DFT results

Task: estimate the r2SCAN result for FeGe (Pnma).
Answer: rigidity modulus 70 GPa and tensile modulus 179 GPa

Q: What does r2SCAN give for La12Ni6Zn (Im-3)?
A: The rigidity modulus is 13 GPa and the tensile modulus is 36 GPa.

Q: What does r²SCAN+rVV10 give for TaReO6 (P2_1/m)?
A: The rigidity modulus is 80 GPa and the tensile modulus is 158 GPa.

Task: estimate the r²SCAN+rVV10 result for SnSe2 (Fdd2).
Answer: rigidity modulus 9 GPa and tensile modulus 22 GPa

Task: estimate the r2SCAN result for cubic Laves phase LaPt2.
Answer: rigidity modulus 65 GPa and tensile modulus 170 GPa

Q: What does r2SCAN give for NaSrBr3 (Cmcm)?
A: The rigidity modulus is 11 GPa and the tensile modulus is 29 GPa.

Task: estimate the r2SCAN result for BaMg9Rh2 (I4_1/amd).
Answer: rigidity modulus 25 GPa and tensile modulus 63 GPa

Q: What does r²SCAN+rVV10 give for diamond cubic Si (Fd-3m)?
A: The rigidity modulus is 68 GPa and the tensile modulus is 166 GPa.
Experimentally, it has a shear modulus of 67 GPa (polycrystal, 298 K) and a Young's modulus of 169 GPa (diamond, 298 K, in the (111) plane).

Task: estimate the r2SCAN result for Ba2TaO4 (I4/mmm).
Answer: rigidity modulus 57 GPa and tensile modulus 149 GPa

Task: estimate the r2SCAN result for Th3Ni3Sn4 (I-43d).
Answer: rigidity modulus 35 GPa and tensile modulus 93 GPa

Task: estimate the r²SCAN+rVV10 result for GaSiO3 (P2_1).
Answer: rigidity modulus 29 GPa and tensile modulus 66 GPa

Task: estimate the r2SCAN result for Cd15Be8NbO24 (P1).
Answer: rigidity modulus 36 GPa and tensile modulus 98 GPa

Q: What does r2SCAN give for ZrNi2Si3 (I4/mmm)?
A: The rigidity modulus is 105 GPa and the tensile modulus is 262 GPa.

Task: estimate the r²SCAN+U result for Tl2Ni3F8 (R-3m).
Answer: rigidity modulus 14 GPa and tensile modulus 36 GPa

Q: What does r2SCAN give for CuCd2InS4 (Pmn2_1)?
A: The rigidity modulus is 21 GPa and the tensile modulus is 57 GPa.

Q: What does r2SCAN give for gamma-Y2Si2O7 (P21/c)?
A: The rigidity modulus is 66 GPa and the tensile modulus is 172 GPa.
As measured, it has a shear modulus of 61 GPa (γ, ceramic) and a Young's modulus of 155 GPa (γ, ceramic).

Task: estimate the r²SCAN+D4 result for SbAsSe3 (Pnma).
Answer: rigidity modulus 16 GPa and tensile modulus 40 GPa

Q: What does r2SCAN give for HfTi2C3 (Immm)?
A: The rigidity modulus is 187 GPa and the tensile modulus is 451 GPa.

Task: estimate the r²SCAN+U result for Li16Mn7TiTe8O48 (R3).
Answer: rigidity modulus 117 GPa and tensile modulus 281 GPa

Task: estimate the r2SCAN result for ScCoSn (Pnma).
Answer: rigidity modulus 52 GPa and tensile modulus 130 GPa

Task: estimate the r²SCAN+rVV10 result for GdTeI (Pmmn).
Answer: rigidity modulus 13 GPa and tensile modulus 33 GPa

Q: What does r2SCAN give for Sc3Hf2Si4 (Pnma)?
A: The rigidity modulus is 68 GPa and the tensile modulus is 171 GPa.

Task: estimate the r2SCAN result for La2O2Te (I4/mmm).
Answer: rigidity modulus 36 GPa and tensile modulus 92 GPa

Q: What does r²SCAN+rVV10 give for AgPd8Se15 (R3)?
A: The rigidity modulus is 21 GPa and the tensile modulus is 59 GPa.